compound; case; functional; remark; Co 2p3/2 BE (vs. EF, one-point calibration to experiment) [eV]
bare Co(0001) surface; "surface Co atom (bonded to 9 Co, and to Br of the adsorbate; 0.1 Å above the adsorbate-free surface's top heavy atom; one of 6 alike) beside reacted Br2 (split into 2 × Br (on Co)), coverage 1.19 per nm²"; r2SCAN ΔSCF on r2SCAN+rVV10 geometries; "its calibration, in a metal, may not carry over; other products may be lower; about the mean of a spin-split line"; 778.26